Simulation summary

At the HSE06 hybrid DFT level, orthorhombic ordered TaGe0.25Sn0.75 (No. 65) shows an energy of formation of 0.19 eV per atom.
According to r2SCAN meta-GGA, monoclinic Ba3Pd3Zn3Ga2Si (No. 8) has a density of states within about 0.4 eV of the Fermi level of 0.561 states/eV per atom and a highest zone-centre vibration of the computed cell of 299.6 cm⁻¹.